First-principles data

| Compound | System | Functional | Remark | Ruthenium 3d5/2 core-electron binding energy shift (ΔCEBE) from the same level in the substrate [eV] |
|---|---|---|---|---|
| pristine RuAl (110) facet | surface Ru atom (bonded to 6 Al and 4 Ru, and to N of the adsorbate; 0.2 Å above the adsorbate-free surface's top heavy atom) beside intact adsorbed SiH3(NMe2), coverage 1.00 per nm² | RPBE ΔSCF on r2SCAN+rVV10 geometries | its lab check passed, but had no case like this; at best metastable, as a reacted form is lower | 0.20 |